r2SCAN gives ordered Mg0.5Cd0.5S (P3m1) (uniaxially strained by -3% along [1-100], zero transverse strain) a mean NN distance of 2.450 Å, a smallest first-neighbour distance of magnesium of 2.427 Å and a longest Mg bond length in the first coordination shell of 2.443 Å.
r2SCAN gives BaLu3 (P4/mmm) (with the lattice vectors of BaLa3) a mean NN distance of 3.567 Å and an average of the 12 shortest interatomic distances from the Lu site of 3.804 Å.